According to PBEsol on HSE06 geometries, a complex of a substitutional B impurity and a substitutional Au impurity (BSi–AuSi) in Si (charge +1, spin 1/2, about C3v symmetry, nucleus: Si with 4 Si at 2.35 to 2.36 Å, 5.74 Å from the atom with the most spin, mean of 3 alike) (remark: sensitive to the k-mesh) has an integrated spin magnetization in the atom's Voronoi volume of 0.011 electrons.